Simulation summary

InAlS3 (R32) / MACE-MPA-0 (machine-learned potential) / polycrystalline shear modulus in the Voigt-Reuss-Hill approximation: 29.83 GPa / E_Hill: 79.89 GPa / stiffness matrix element C11: 129.9 GPa / stiffness matrix element C12: 70.62 GPa / stiffness matrix element C13: 52.61 GPa / stiffness matrix element C33: 133.9 GPa
orthorhombic CoB (Pnma, #62), -1.6% biaxial strain in the (001) plane / DFT (LDA) / d_max from B to its first coordination shell: 2.090 Å / out-of-plane strain normal to (001): 1.421 %